Computed values

r²SCAN gives Ge at the As position (Ge_As) (next to 4 Al) in trigonal GaAl5N3As3 (P3m1) (1 of 12 replaced) a DOS within ~0.4 eV of EF of 0.090 states/eV per atom. GGA-PBEsol gives Se at the N position (Se_N) in tetragonal TaZrCN (P4/mmm) (1 of 8 replaced) a DOS within ~0.4 eV of EF of 0.325 states/eV per atom. GGA-PBEsol gives Si (Pm-3m) a DOS within ~0.4 eV of EF of 0.468 states/eV per atom. r²SCAN gives a neutral Al-on-In antisite in InAl3C3 (P-6m2) (28-atom cell) a DOS within ~0.4 eV of EF of 0.174 states/eV per atom. LDA gives In at the Al position (In_Al) in hexagonal SrAlSi (P-6m2) (1 of 8 replaced) a DOS within ~0.4 eV of EF of 0.402 states/eV per atom. GGA-PBE predicts that a neutral Si antisite on the Ge site (Si_Ge) (next to 1 Ge, 4 Si and 5 W) in orthorhombic WGeSi (Fmm2) (simulation box of 27 atoms) has a DOS within ~0.4 eV of EF of 0.208 states/eV per atom. MS2 predicts that rhombohedral IrPt (R-3m) has a DOS within ~0.4 eV of EF of 1.294 states/eV per atom. revPBE predicts that monoclinic Ga7AsSb6 (Cm) (remark: doubtful) has a DOS within ~0.4 eV of EF of 0.028 states/eV per atom.